Calculated properties

Compound & Symmetry & Theory & Isotropic aggregate VS [km s⁻¹] & Debye temperature ΘD from the average sound velocity [K] \\
\hline
YSc₃CNS₂ & C2/m & PET-OMat-S (machine-learned potential) & 4.535 & 595.0 \\
RuCo₆Rh₂ & Immm & MACE-MPA-0 (machine-learned potential) & 3.288 & 473.3 \\